Calculated properties

When K1 S6 Ta3 (P-62m, #189) (wavelength: 555, thickness: 200) is calculated with PBEsol, the polarization contrast in reflectance at 555 nm is 11 points. We ran r2SCAN+rVV10 on Nb1 Te4 (P4/mcc, #124) and found that its polarization contrast in reflectance at 555 nm is 20 points. When S2 Sc4 Se3 (C2/m, #12) is calculated with r2SCAN, the polarization contrast in reflectance at 555 nm is 1 points. When rock-salt InAs (Fm-3m, #225) is calculated with r2SCAN, the polarization contrast in reflectance at 555 nm is 0 points. We ran r2SCAN on Mg1 S3 Sc2 (P-3m1, #164) and found that its polarization contrast in reflectance at 555 nm is 23 points. When Sc1 Te4 Y2 (C2/m, #12) is calculated with r2SCAN, the polarization contrast in reflectance at 555 nm is 4 points. We ran r2SCAN on Hg2 Sr5 (C2/c, #15) and found that its polarization contrast in reflectance at 555 nm is 2 points. We ran r2SCAN on ordered PdIn0.5Al0.5 (Fm-3m, #225) and found that its polarization contrast in reflectance at 555 nm is 0 points.